DFT results

magnesium hafnium oxide MgHf2O5 [Cmcm] by SevenNet-0+D3(BJ) (machine-learned potential) -> bulk modulus 145 GPa
LaPtSb [P-6m2] by PET-MAD-S 1.6 (machine-learned potential) -> bulk modulus 83 GPa
CaHfPd7Hg3 [Pm] by MACE-MPA-0 (machine-learned potential) -> bulk modulus 64 GPa
TiTaNbN3 [I4mm] by SevenNet-l3i5 (machine-learned potential) -> bulk modulus 308 GPa
In3Al3As2Sb4 [P3m1] by PET-MAD-S 1.6 (machine-learned potential) -> bulk modulus 50 GPa
yttrium scandium nitride YSc2N3 [P-3m1] by revPBE -> bulk modulus 172 GPa
Hg2Cd2S3Se [P3m1] by DFT (PBE) -> bulk modulus 49 GPa
InGaAsSb [P3m1] by DFT (PBE) -> bulk modulus 46 GPa
lead magnesium selenide Pb3MgSe4 [R-3m] by GFN1-xTB (tight binding) -> bulk modulus 81 GPa
W2PtAl5 intermetallic [P4/mmm] by PET-OMat-S (machine-learned potential) -> bulk modulus 155 GPa
PbMgO2 [P4/nmm] by MACE-MPA-0 (machine-learned potential) (remark: doubtful: it relaxed to a cell whose proportions differ from the given one's by over 8%) -> bulk modulus 24 GPa
TiWB3 [Cmcm] by SevenNet-0 (machine-learned potential) -> bulk modulus 292 GPa